{"compound": "beta-Li3N", "space_group": "P63/mmc", "system": "+3% shear strain between [11-20] and [1-100]", "method": "BLYP", "computed lowest direct bandgap [eV]": 2.485}
{"compound": "Al5Ga3N8", "space_group": "C222", "system": "+1.5% uniaxial strain along [100], other dimensions held", "method": "DFT-r2SCAN", "E_strain [meV atom⁻¹]": 3.367, "uniaxial tensile stress (negative in compression) [GPa]": 8.486}
{"compound": "cubic In2La6C", "space_group": "Fm-3m", "system": "pressurized to 6 GPa", "method": "DFT (LDA)", "average DOS within approximately ±0.2 eV of the Fermi level [states/eV per atom]": 0.920}
{"compound": "triclinic C30H15IN9", "space_group": "P1", "system": "pressurized to 1 GPa", "method": "HSE06+D3(BJ)", "remark": "doubtful: a missing or small moment may come from starting with too little spin, or none", "magnetic moment [μ_B/atom]": 0.00}
{"compound": "tetragonal InPt2U", "space_group": "I4/mmm", "method": "HISS", "average DOS within approximately ±0.4 eV of the Fermi level [states/eV per atom]": 0.448, "maximum local spin moment [μ_B]": 1.926}
{"compound": "rhombohedral Lu2AsSb", "space_group": "R-3m", "method": "revTPSS", "average DOS within approximately ±0.2 eV of the Fermi level [states/eV per atom]": 0.150, "mean carrier speed at the Fermi energy [10⁵ m/s]": 7.275}
{"compound": "triclinic HfAg2BaTeS2Se", "space_group": "P1", "method": "DFT-PBEsol", "me* [m_e]": 0.94}
{"compound": "monoclinic Li3POSe3", "space_group": "Cm", "method": "DFT-PBEsol", "mh* (harmonic average over directions) [m_e]": 0.990}
{"compound": "CrPtPd6", "space_group": "P4/mmm", "method": "DFT-PBEsol", "C13 [GPa]": 172.6, "C33 [GPa]": 250.8, "C44 [GPa]": 99.12, "maximum local spin moment [μ_B]": 2.710, "polycrystalline Poisson's ratio ν (Hill average)": 0.344, "polycrystalline P-wave velocity [km s⁻¹]": 4.839}
{"compound": "tetragonal Zn5Hg2Se7", "space_group": "I-4m2", "method": "SCAN+rVV10", "remark": "doubtful: it includes the strain energy of another functional's geometry", "E_form [eV per atom]": -0.58}
{"compound": "beta-tungsten", "system": "uniaxially strained by +2% along [111]", "method": "AM05", "computed band-gap energy [eV]": 0.00, "expt.": "unstrained W (β, Pm-3n): band gap = 0 eV (a metal, no gap)"}
{"compound": "rhombohedral Zr3Hf3N2", "space_group": "R32", "system": "pressurized to 6 GPa", "method": "DFT-PBEsol", "atomic volume [Å^3/atom]": 16.6}
{"compound": "AgGaSe2O8", "space_group": "C2/m", "method": "DFT-HSE06", "a [angstrom]": 8.295, "length of lattice vector b [angstrom]": 5.396, "c [angstrom]": 7.592, "density ρ [g cm⁻³]": 4.531, "mean NN distance [angstrom]": 1.719, "β angle of the conventional unit cell [deg]": 88.96}
{"compound": "cubic NbTaPbBaO6", "space_group": "F-43m", "method": "rSCAN", "computed band-gap energy [eV]": 0.00}
{"compound": "In2TiF6", "space_group": "P-3m1", "method": "DFT-PBEsol", "remark": "without LO-TO splitting", "highest phonon wavenumber at q = 0 (without LO–TO splitting) [cm⁻¹]": 572}
{"compound": "rhombohedral Co6Nb7", "space_group": "R-3m", "system": "uniaxially strained by +1.5% along [11-20]", "method": "DFT-r2SCAN", "a [angstrom]": 4.960, "c [angstrom]": 25.72, "density ρ [g cm⁻³]": 9.045, "mean NN distance [angstrom]": 2.526, "shortest center-to-vertex distance in the Nb coordination polyhedron [angstrom]": 2.495, "longest Nb–neighbour distance in the first coordination sphere [angstrom]": 3.171}
{"compound": "tetragonal SnRbTe2", "space_group": "I4/mcm", "system": "constrained to the KSnTe2 lattice", "method": "DFT-PBEsol", "average DOS within approximately ±0.2 eV of the Fermi level [states/eV per atom]": 0.295}
{"compound": "monoclinic Al7NiRh2Ir4", "space_group": "C2/m", "method": "DFT-PBEsol", "wavenumber of the lowest-lying optical phonon at the Brillouin zone centre (negative if imaginary) [cm⁻¹]": 95.34}
{"compound": "monoclinic Hf3ZrSSe7", "space_group": "Cm", "method": "rev-vdW-DF2", "E_form [eV per atom]": -1.40}
{"compound": "trigonal Ga2In2SSe5", "space_group": "P-3m1", "method": "BEEF-vdW", "remark": "doubtful: the average over energy may be far from the value at the Fermi level itself, and can even change the other way", "average DOS within approximately ±0.2 eV of the Fermi level [states/eV per atom]": 0.311}
{"compound": "BaSrAu2Sn", "space_group": "Imm2", "system": "Imm2 order with 47% unlike pairs", "method": "DFT-PBEsol", "average DOS within approximately ±0.4 eV of the Fermi level [states/eV per atom]": 0.399, "energy relative to the Imm2 ordering with 100% unlike pairs [meV atom⁻¹]": -4.230}
{"compound": "La2CoN3", "space_group": "Immm", "method": "DFT-HSE06", "remark": "without LO-TO splitting", "highest phonon wavenumber at q = 0 (without LO–TO splitting) [cm⁻¹]": 529}
{"compound": "rhombohedral niobium gallium carbide", "space_group": "R-3m", "method": "PET-MAD-S 1.6 (machine-learned potential)", "atomic volume [Å^3/atom]": 14.5}
{"compound": "Cu2Cr3TaS8", "space_group": "R-3m", "system": "spins 120° order", "method": "DFT-HSE06", "maximum local spin moment [μ_B]": 2.702, "energy relative to the ferromagnetically initialized state [meV per Cr atom]": 31.46}